{"formula": "Ti2Pd2SnGe", "sg": "Pm", "xc": "r2SCAN", "electrons per atom (filled shells, Sn 5p)": 3.1, "band centre from the valence band top (filled shells, Sn 5p) [eV]": -2.60, "electrons per atom (filled shells, Ge 4s)": 1.5, "band centre from the valence band top (filled shells, Ge 4s) [eV]": -8.62, "electrons per atom (filled shells, Ge 4p)": 3.2, "band centre from the valence band top (filled shells, Ge 4p) [eV]": -2.67}
{"formula": "MgHf4Rh5", "sg": "P4/mmm", "xc": "r2SCAN", "electrons per atom (filled shells, Hf 5d)": 2.9, "band centre from the Fermi level (filled shells, Hf 5d) [eV]": -3.39, "electrons per atom (filled shells, Rh 4d)": 8.4, "band centre from the Fermi level (filled shells, Rh 4d) [eV]": -3.31}
{"formula": "Ca4AuInN2", "sg": "Amm2, no. 38", "xc": "r2SCAN", "electrons per atom (filled shells, N 2p)": 4.8, "band centre from the Fermi level (filled shells, N 2p) [eV]": -1.59}
{"formula": "Hf3Pt12In", "sg": "P4/mmm, no. 123", "xc": "r2SCAN", "electrons per atom (filled shells, In 5p)": 2.1, "band centre from the Fermi level (filled shells, In 5p) [eV]": -4.74}